First-principles data

Crystal & Symmetry & Case & Functional & Remark & Result \\
\hline
uncovered (110) face of molybdenum & - & gain peak (mostly the Si-H stretch of SiH bonded to four Mo) in the infrared difference spectrum (after less before, reacting groups only, field normal to the surface, 20 cm-1 line width) of the step SiH2* → SiH* + H* (earlier: SiH4 dissociates at its bond to H, then the fragment gives H to the face), slab model with a cell area of 1.1 nm² & r2SCAN+rVV10 & such values missed their lab check in r2SCAN+rVV10; the product may have lower forms & harmonic frequency 2156 1/cm \\
α-cristobalite SiO₂(101) with a single-silanol density of 4.9 nm⁻² & - & band of the bend of OH bonded to Si (mixed with the Si-O stretch of OH bonded to Si; motion of the slab's own bonds; the higher in wavenumber of 2 such; 2 modes per cell) at the reacting site after the step O-SiMe3* + AlCl3 → O-AlCl2* + SiMe3Cl (earlier: SiMe3(NMe2) binds at O-H and loses NMe2 as HNMe2), slab model with a cell area of 1.6 nm² & PBEsol & such values missed their lab check in r2SCAN+rVV10; the product may have lower forms & mean harmonic wavenumber weighted by IR intensity 978 1/cm \\
α-GaN & - & pair made of an In substitutional on Ga and interstitial F, charge -1, Cs symmetry, local vibrational mode: the 6th highest of 7 found about its light atoms, in a phonon gap & r2SCAN & its lab check passed, but had no case like this; further local modes may be missing & harmonic vibrational frequency 395 1/cm \\
(110)-oriented silicon with hydrogen surface termination outside the reaction site & - & band of the rock of CH3 bonded to Ga (mixed with the rock of CH3 bonded to Si; the highest in wavenumber of 3 such; one mode per cell) at the reacting site after the step Ga(CH3)3(g) → Ga(CH3)2* + CH3* (at two bonded surface atoms (bare Si and bare Si)), slab model with a cell area of 1.3 nm² & r2SCAN+rVV10 & the product may have lower forms & harmonic frequency 773 1/cm; harmonic vibrational frequency upon H-to-D isotopic substitution 601 1/cm \\
HfO2 & Pca21 & Ti on Hf's site next to interstitial H, charge -3, C1 symmetry, local vibrational mode: the 3rd highest of 3 & r2SCAN & - & harmonic vibrational frequency 1086 1/cm \\
β-Si₃N₄(0001) surface terminated with 6.0 NH₂ and 6.0 NH per nm² & - & gain peak (mostly the symmetric N-H stretch of weakly hydrogen-bonded NH2 bonded to Si) in the infrared difference spectrum (after less before, reacting groups only, field normal to the surface, 20 cm-1 line width) of the step N-H* + HfBr4 → N-HfBr3* + HBr, slab model with a cell area of 1.5 nm² & r2SCAN+rVV10 & such values missed their lab check in r2SCAN+rVV10; the product may have lower forms & harmonic frequency 3475 1/cm \\
hydroxylated alpha-Al₂O₃ (0001) carrying 15.3 × 10¹⁴ bridging OH/cm² & - & band of the Mo-F stretch of F bonded to Mo (the higher in wavenumber of 2 such; one mode per cell) at the reacting site before the step O-H* + O-MoF5* → (O)2MoF4* + HF (earlier: MoF6 binds at O-H and loses F as HF), slab model with a cell area of 1.4 nm² & r2SCAN+rVV10 & such values missed their lab check in r2SCAN+rVV10 & harmonic frequency 675 1/cm \\
Ru(0001) with a (2×2) O adlayer at quarter-monolayer coverage in hcp hollows & - & band of the Al-C stretch of CH3 bonded to Al and Ru (mixed with the symmetric Ru-O stretch of O bonded to Al and three Ru; Al-C stretch of CH3 bonded to Al; the lower in wavenumber of 2 such; one mode per cell) at the reacting site after the step AlMe3 → AlMe2* + Me*, slab model with a cell area of 1.0 nm² & r2SCAN+rVV10 & such values missed their lab check in r2SCAN+rVV10; the product may have lower forms & harmonic frequency 519 1/cm \\